DFT results

the elementary step SiHCl3* + * → SiHCl2* + Cl* on Mo(321) was studied in RPBE//rev-vdW-DF2 (remark: not checked against measurements), where its ΔE of reaction with adsorbates at infinite separation equals -3.29 eV. The reaction H* + H* → H2(g) (recombinative desorption) at two bonded surface atoms (Ga-H and As-H) on otherwise clean GaAs(110) (1.35 nm² cell) was studied in ωB97M-V//r²SCAN+rVV10 (remark: not checked against measurements), where its net reaction energy to the desorbed, separated products equals 0.23 eV, its energy change of reaction up to the adsorbed products equals 0.12 eV and its desorption energy of the gaseous product equals 0.11 eV. Within rev-vdW-DF2//r²SCAN+rVV10, the reaction [CH3O]* + Mo(NtBu)2(NMe2)2 → NMe2* + [CH3O]Mo(NtBu)2(NMe2) (Mo(NtBu)2(NMe2)2 = bis(tert-butylimido)bis(dimethylamido)molybdenum) at a full inhibitor layer of trimethoxy(propyl)silane (bound by Si(nPr)(OMe)3 → SiC5H13O2* + CH3O*; 1.7 per nm²), less one molecule per cell, on clean TiN (100) facet (1.78 nm² cell) (remark: not checked against measurements; the separated products may be too high) is found to have a ΔE_rxn (separated reactants → separated products) of 0.37 eV. The reaction C5H7O2* + H2O → Hacac + OH* at a full inhibitor layer of acetylacetone (enol) (bound by Hacac + NH2* → C5H7O2* + NH3; 3.4 per nm²) on amorphous Si3N4 with 4.3 NH2 and 4.3 NH per nm² (1.16 nm² cell) was studied in r²SCAN+rVV10 (remark: this method missed its lab check on layers' densities and losses; its edge-sharing tetrahedra may be unusually reactive; one patch of a glass that a learned potential made; the slab has a lower form), where its energy of the adsorbed products relative to the separated reactants equals -0.86 eV, its ΔE_rxn (separated reactants → separated products) equals -0.23 eV and its desorption energy of the gaseous by-product equals 0.63 eV. Within optB88-vdW//rev-vdW-DF2, the reaction Mo(C6H6)* → Mo(cyclo[CCHCHCHCHCH])* + H* on Si-terminated hexagonal MoSi2(10-11) (remark: this method puts whole depositions too far uphill) is found to have a ΔE of reaction with adsorbates at infinite separation of 0.37 eV. the surface reaction CHC(O)CHO* + O* ⟶ CHC(O)CO* + OH* on the Cu(111) slab was studied in RPBE//rev-vdW-DF2 (remark: not checked against measurements), where its ΔE of reaction with adsorbates at infinite separation equals 0.05 eV. Mo(NH3)(CO)5* dissociation to Mo(NH3)(CO)4* + CO* on β-Mo2N(001) (Mo/N termination) was studied in r²SCAN+rVV10//rev-vdW-DF2 (remark: this method puts whole depositions too far uphill), where its ΔE of reaction with adsorbates at infinite separation equals -1.12 eV. The reaction SiH3* + H* → SiH2* + H2(g) (elimination from an adsorbed fragment; the group's H leaves with the other site's H) at two neighbouring rebonded atoms at a step's foot (Si-SiH3 and Si-H) on otherwise hydrogen-covered silicon (001)-(2×1) surface with SB steps in the rebonded configuration (4.73 nm² cell) was studied in HSE06-D3(BJ)//r²SCAN+rVV10 (remark: not checked against measurements), where its net reaction energy to the desorbed, separated products equals 1.26 eV, its energy change of reaction up to the adsorbed products equals 1.17 eV and its desorption energy of the gaseous product equals 0.08 eV. Within RPBE//r²SCAN+rVV10, the reaction HfCp(NMe2)3 → C11H22HfN3* + H* (by C-H scission; HfCp(NMe2)3 = (cyclopentadienyl)tris(dimethylamido)hafnium) on bare tungsten(110) (1.13 nm² cell) (remark: not checked against measurements) is found to have an energy of the adsorbed products relative to the separated reactants of -0.25 eV. the reaction MoBr4* → MoBr3* + Br* on Si-terminated Mo3Si(110) was studied in rev-vdW-DF2 (remark: this method puts whole depositions too far uphill), where its ΔE of reaction with adsorbates at infinite separation equals -0.58 eV. the reaction cyclo[C(CH2CH3)(SiH)CHCHCHCH]* → cyclo[C(CH2CH3)(Si)CHCHCHCH]* + H* on Ni/Si-terminated NiSi(010) (axes b < a < c) was studied in RPBE//rev-vdW-DF2 (remark: not checked against measurements), where its ΔE of reaction with adsorbates at infinite separation equals 0.02 eV. Within RPBE//rev-vdW-DF2, CCHCHC(ads) → 2 CHC(ads) on Ru(10-15) (remark: not checked against measurements) is found to have a ΔE of reaction with adsorbates at infinite separation of -0.54 eV. *CHNH2 → *CNH2 + *H on NbSi2(10-12) (Si-terminated) was studied in optB88-vdW//rev-vdW-DF2 (remark: not checked against measurements; the surface itself rearranges), where its ΔE of reaction with adsorbates at infinite separation equals 0.00 eV. The reaction MoO2Cl2 → MoO2Cl* + Cl* on hydroxylated m-HfO2(-111) (2.3 terminal OH/nm², 2.3 bridging OH/nm²) (1.31 nm² cell) was studied in r²SCAN+rVV10 (remark: not checked against measurements; other bonds change too), where its energy of the adsorbed products relative to the separated reactants equals -2.34 eV. Within optB88-vdW//rev-vdW-DF2, the reaction TiCpCl2* → TiCl2* + (Cp)* on Al-terminated Al3Ti(110) (remark: this method puts whole depositions too far uphill) is found to have a ΔE of reaction with adsorbates at infinite separation of 0.78 eV. Within rev-vdW-DF2//r²SCAN+rVV10, the reaction Ru(tmm)(CO)3 → Ru(tmm)(CO)2* + CO (Ru(tmm)(CO)3 = tricarbonyl(trimethylenemethane)ruthenium) at a full inhibitor layer of pivalic acid (bound by tBuCOOH + OH* → C5H9O2* + H2O; 0.7 per nm²) on methylated amorphous SiO2 with 2.8 Si-CH3/nm² and 1.4 OH/nm² (model of SiOCH) (1.45 nm² cell) (remark: not checked against measurements; one patch of a glass that a learned potential made; the slab may have a lower form) is found to have a ΔE_rxn (separated reactants → separated products) of 1.46 eV. Within RPBE//rev-vdW-DF2, the reaction Al(CH3)Cl* → AlCl* + CH3* on Al/Ir-terminated IrAl(110) (remark: this method puts whole depositions too far uphill) is found to have a ΔE of reaction with adsorbates at infinite separation of -0.11 eV. the H-elimination step cyclo[C(CHCH)CCHCHCH]* → cyclo[C(CCH)CCHCHCH]* + H* on an Rh(211) slab was studied in RPBE//rev-vdW-DF2 (remark: not checked against measurements), where its ΔE of reaction with adsorbates at infinite separation equals -0.16 eV. *Al(CH3CH(CH2)CH3)2Cl → *Al(CH3CH(CH2)CH3)2 + *Cl on RhAl(110) (Al/Rh termination) was studied in RPBE//rev-vdW-DF2 (remark: this method puts whole depositions too far uphill; an adsorbate has partly split), where its ΔE of reaction with adsorbates at infinite separation equals -0.08 eV. The reaction O-H* + Ru(EtCp)2 → O-Ru(EtCp)* + EtCpH (Ru(EtCp)2 = bis(ethylcyclopentadienyl)ruthenium) at a full inhibitor layer of aniline (bound by aniline + OH* → C6H6N* + H2O; 2.7 per nm²), less one molecule per cell, on amorphous TiO2 with 4.1 OH per 100 Å² of surface (1.46 nm² cell) was studied in rev-vdW-DF2//r²SCAN+rVV10 (remark: not checked against measurements; one patch of a glass that a learned potential made), where its energy of the adsorbed products relative to the separated reactants equals -0.28 eV. dissociation of adsorbed CF3CCHC(CF2)O into CF2CCHC(CF2)O* and F* on Al-terminated θ-CuAl2(001) was studied in rev-vdW-DF2 (remark: not checked against measurements), where its ΔE of reaction with adsorbates at infinite separation equals -1.28 eV. the decomposition CH3CCHCH* → CH2CCHCH* + H* over Si-terminated PtSi(011), indexed with b < a < c was studied in r²SCAN+rVV10//rev-vdW-DF2 (remark: not checked against measurements), where its ΔE of reaction with adsorbates at infinite separation equals -0.25 eV. the reaction SiHCl3* → SiHCl2* + Cl* on Si-terminated CoSi2(111) was studied in RPBE//rev-vdW-DF2 (remark: not checked against measurements), where its ΔE of reaction with adsorbates at infinite separation equals -0.36 eV. the reaction Co(tmeda)(CH3)Cl* → Co(tmeda)Cl* + CH3* on Al/Co-terminated CoAl(110) (tmeda: tetramethylethylenediamine) was studied in r²SCAN+rVV10//rev-vdW-DF2 (remark: this method puts whole depositions too far uphill; the energy of spin polarization is rev-vdW-DF2's; the slab's lower magnetic state isn't used), where its ΔE of reaction with adsorbates at infinite separation equals -0.77 eV. Within rev-vdW-DF2, Al(Me-amd)(CH3)(ads) → Al(CH3)(ads) + Me-amd(ads) on NiAl(110) (Al/Ni-terminated) (Me-amd: N,N'-dimethylacetamidinate) (remark: this method puts whole depositions too far uphill) is found to have a ΔE of reaction with adsorbates at infinite separation of 0.38 eV. Within rev-vdW-DF2, the dissociation of adsorbed CH3N into adsorbed CH2N and adsorbed H on the Si-terminated (021) surface of C49-TiSi2 (indexed with a < c < b) (remark: not checked against measurements) is found to have a ΔE of reaction with adsorbates at infinite separation of 0.24 eV. The etch step *AlF3 + HCl(g) → *AlF3-Cl + H (on 1 O) (HCl splitting its H-Cl bond) on fluorinated α-Al2O3(1-102), with 8.2 terminal F and 8.2 bridging F per nm² (1.22 nm² cell) was studied in rev-vdW-DF2//r²SCAN+rVV10 (remark: not checked against measurements; a surface atom is also pulled from its site; other bonds change too; the product isn't quite the equation's; the surface is metastable, as it has a lower form), where its reaction energy ΔE_r (product relative to isolated reactants) equals -1.12 eV. The reaction Ga-O + H2O → Ga-OH + H-O of one molecule with one Ga-O bond in Ga2O3 in the amorphous state (at one 1.84 Å bond picked as typical, with the attacked Ga bonded to 4 O, and the leaving O to 3 Ga at angles of 114° and 114° to the bond) was studied in rev-vdW-DF2 on r²SCAN+rVV10 geometries (remark: the same calculation in r2SCAN+rVV10 missed its lab check on reaction energies; a learned potential made the glass; other bonds change too; the search is unsure in glasses with a metal; the attacked bond doesn't fully break), where its net reaction energy E_rxn (reference: molecule in vacuum and empty glass matrix, negative values favorable) equals 0.05 eV. Within HSE06-D3(BJ)//r²SCAN+rVV10, the reaction Bi (adatom) + Ge (top layer) → Bi (top layer) + Ge (adatom) (an adatom's exchange into the top layer) on clean Si(001)-(2×1) capped with a single atomic layer of Ge (2.36 nm² cell) (remark: not checked against measurements) is found to have an E_rxn of -0.23 eV. Within rev-vdW-DF2, dissociation of adsorbed AlH(CH3)I into adsorbed AlH(CH3) and an adsorbed I atom on Al-terminated γ-TiAl(110) (remark: this method puts whole depositions too far uphill) is found to have a ΔE of reaction with adsorbates at infinite separation of 0.04 eV. the step in which adsorbed AlH(CH3)2 and adsorbed RuF5 react to give adsorbed AlH(CH3)2F and adsorbed RuF4 on Al-terminated RuAl(100) was studied in rev-vdW-DF2 (remark: this method puts whole depositions too far uphill), where its ΔE of reaction with adsorbates at infinite separation equals -2.11 eV. the reaction Ni(CH2CHCH)(Cp)* → Ni(Cp)* + CH2CHCH* on Ni(111) was studied in r²SCAN+rVV10//rev-vdW-DF2 (remark: this method puts whole depositions too far uphill), where its ΔE of reaction with adsorbates at infinite separation equals 0.16 eV.